Compound  Space group  Case  Functional  Remark  Result
MgY2Pd3Al4  P-4m2, #115  Pt_Pd (8-fold site), 1/12 substitution  DFT-PBEsol  -  N(E) within ~0.4 eV of E_F 0.583 states/eV per atom
Pt2In3  P-3m1, #164  Cd_In (11-fold site), 1/18 substitution  DFT (r2SCAN)  -  N(E) within ~0.4 eV of E_F 0.231 states/eV per atom
Li3CeSb2  P-3m1  (10-10) surface, 11.8 Å film  DFT-PBEsol  -  maximum site-projected spin moment 0.952 μB
Mg4In5Ga  P-1, #2  (1 0 0) surface, slab thickness = 10.2 Å  hybrid DFT (HSE06)  -  N(E) within ~0.2 eV of E_F 0.395 states/eV per atom
CsRb2LaF6  C2/m  (010) surface, 10.5 Å film  HSEsol  -  calculated VBM–CBM gap 6.76 eV
MgZrRhGa  F-43m, #216  -  DFT-PBEsol  doubtful: two programs disagree under PBEsol  real part of the complex refractive index at 589 nm 3.349
CuPtSb  Cmce, #64  (0 0 1) surface, slab thickness = 12.9 Å  DFT-PBEsol  -  N(E) within ~0.2 eV of E_F 0.507 states/eV per atom
elpasolite Rb2NaAlF6  -  Pb_Al, 1/4 substitution  DFT-PBEsol  doubtful: two programs disagree under PBEsol  ΔE_sub 7.45 eV
Pt2AuAg8  C2/m, #12  (0 0 1) surface, slab thickness = 18.3 Å  DFT (r2SCAN)  -  work function φ 4.43 eV
Pd2AgS3  P-3m1, #164  Se_S, 1/18 substitution  mBEEF  doubtful: it includes the strain energy of another functional's geometry  ΔE_sub 0.05 eV
Pb8Se5S  C2/m, #12  -  SevenNet-l3i5 (machine-learned potential)  -  polycrystalline shear modulus in the Voigt-Reuss-Hill approximation 4.36 GPa; E_VRH 12.49 GPa; maximum phonon frequency at Γ (simulation cell) 178.8 cm-1; energy of mixing ΔE_mix (reference states: Pb4S3 and Pb4Se3, both in space group R-3m) 0.584 meV per atom; VRH Poisson's ratio 0.432; v_L (polycrystal) 2.140 km s⁻¹
Mg9Si5  P63/m  Ca substituting for Mg (4-fold site), 1 in 18  DFT-PBEsol  -  N(E) within ~0.4 eV of E_F 0.127 states/eV per atom